First-principles data

When the ligand transfer F* + CH3COOH → CH3COO* + HF, which hands CH3COO to a top Hf atom (originally bonded to 6 F) on (100) HfF4 surface (surface unit cell of 1.52 nm²) is calculated with r²SCAN+rVV10 (remark: not checked against measurements; the product has a lower form), the ΔE_rxn (separated reactants → separated products) is -0.26 eV and the product desorption energy is 0.81 eV.
When the reaction H2 → H* + H* (dissociative adsorption) on clean α-quartz SiO2(0001) terminated with Si–O–Si bridges (1.44 nm² surface cell) is calculated with r²SCAN+rVV10 (remark: not checked against measurements; another bond may react more easily; may be largely strain), the final-state energy referenced to the separated reactants is 2.50 eV.
We ran r²SCAN+rVV10 on the ligand transfer F* + BCl3 → Cl* + BFCl2, which hands Cl to a top In atom (originally bonded to 6 F; already with 2 Cl in place of as many F) on (01-12) InF3 surface (surface unit cell of 1.17 nm²) (remark: not checked against measurements; other bonds change too) and found that its energy of the adsorbed product state with respect to the separated reactants is -1.26 eV.
When the reaction Pt(MeCp)* + O* → Pt(cyclo[C(CH2)CHCHCHCH])* + OH* on Pt(111) is calculated with r²SCAN+rVV10//rev-vdW-DF2 (remark: this method puts whole depositions too far uphill; an adsorbate's ring lies on the surface, and has nearly left its metal), the ΔE of reaction with adsorbates at infinite separation is -0.20 eV.
When the elementary step O2* → 2O* on Rh(111) with an O precoverage of 9.9 × 10¹⁴ atoms/cm² (1.01 nm² surface supercell) is calculated with RPBE//rev-vdW-DF2 (remark: not checked against measurements; the layer rearranges into a higher form than its reference, and a lower one may exist; the search may have missed a lower arrangement of the layer), the ΔE of reaction with adsorbates at infinite separation is -1.15 eV.
We ran r²SCAN+rVV10//rev-vdW-DF2 on the reaction ZrCp2Cl* → ZrCpCl* + (Cp)* on Al-terminated D023-ZrAl3(110) (remark: this method puts whole depositions too far uphill) and found that its ΔE of reaction with adsorbates at infinite separation is -0.31 eV.
When the reaction SiHCl3* → SiHCl2* + Cl* on Si-terminated PtSi(011) (axes b < a < c) precovered with 3.8 CH3 per nm² (1.58 nm² surface supercell) is calculated with RPBE//rev-vdW-DF2 (remark: not checked against measurements), the ΔE of reaction with adsorbates at infinite separation is -1.22 eV.
When the reaction Zn(C2H5)2(g) → ZnC2H5* + C2H5* (dissociative adsorption; ZnC2H5 goes to the N rest atom and C2H5 to the Ga adatom) at an adatom and the nearest rest atom (bare Ga and bare N) on clean GaN(000-1)-(2×2) surface with Ga adatoms (surface cell area 1.05 nm²) is calculated with RPBE//r²SCAN+rVV10 (remark: not checked against measurements), the product energy referenced to the separated reactants is -2.46 eV.